Compound	Space group	System	Functional	Remark	Result
initially bare Al(111), after adsorbing 4.8 H per nm²	-	reaction H(g) → H(surface), 0.83 nm² cell	RPBE//r2SCAN+rVV10	r2SCAN+rVV10 missed its lab check; a rebuilt layer, which a real surface needn't reach	ΔEr averaged over coverage from 0 to this value -2.02 eV
LiTaO3	R3c	LiNbO3-type structure, in biaxial tension in (10-10), equal strains in the plane, free along its normal	r2SCAN meta-GGA	past the first instability in r2SCAN	frequency of the softest non-translational phonon mode in a small supercell under 6% biaxial strain (negative values denote imaginary modes) 2.03 THz; frequency of the softest non-translational phonon mode in a small supercell under 8% biaxial strain (negative values denote imaginary modes) 2.02 THz
amorphous HfO2 with 6.7×10¹⁴ OH/cm²	-	reaction O-[C3H9Si]* + Hf(NMe2)4 → O-Hf(NMe2)3* + [C3H9Si]NMe2 (Hf(NMe2)4 = tetrakis(dimethylamido)hafnium) at a full inhibitor layer of (diethylamino)trimethylsilane (bound by SiMe3(NEt2) + H* → SiC3H9* + C4H11N; 2.5 per nm²), less one molecule per cell,, 1.19 nm² cell	r2SCAN+rVV10	not checked against measurements; an unconfirmed saddle; one patch of a glass that a learned potential made; other bonds change too	transition-state energy referenced to the reactants at infinite separation 0.28 eV; transition-state energy relative to the adsorbed state 1.32 eV
neutral N atom interacting with a neutral Xe atom in vacuum	-	lowest electronic state found, relative to the separate atoms	scalar-relativistic Hartree-Fock	not checked against measurements	interaction energy ΔE_int at 1.8 Å 5.255 eV; interaction energy ΔE_int at 2 Å 3.851 eV; interaction energy ΔE_int at 2.2 Å 2.354 eV; interaction energy ΔE_int at 2.4 Å 1.381 eV; interaction energy ΔE_int at 2.6 Å 0.785 eV; interaction energy ΔE_int at 2.8 Å 0.437 eV
single Re atom adsorbed on W(110)	-	-	r2SCAN+rVV10	this method missed its lab check on metal adatoms	E_ads (vs. isolated atom, negative = bound) -7.051 eV
thin melt-and-quench SiO2 overlayer on the (010) surface of MnP-type PdSi	-	layer of 39 atoms per nm², mean of 2 samples, 137 Å² surface cell	r2SCAN meta-GGA	a learned potential made the layer	mean Pd–O bond distance across the interface between added atoms and substrate 2.38 Å; mean Pd–Si bond distance across the interface between added atoms and substrate 2.41 Å; mean Si–O bond distance across the interface between added atoms and substrate 1.65 Å; mean Si–Si bond distance between adsorbed atoms and the substrate 2.40 Å
gas-phase dissociative electron attachment e⁻ + PMe2(NEt2) → PMe(NEt2)⁻ + CH3	-	-	PBE0-D3(BJ)//ωB97X-D3(BJ)	not checked against measurements	thermochemical threshold Eth(0 K) 2.41 eV
clean Ru(0001) surface	-	reaction Hf(OtBu)4 → C16H35HfO4* + H* (by C-H scission; Hf(OtBu)4 = tetrakis(tert-butoxo)hafnium), 1.57 nm² cell	optB88-vdW//r2SCAN+rVV10	not checked against measurements	reaction energy before product desorption, relative to the separated reactants -2.42 eV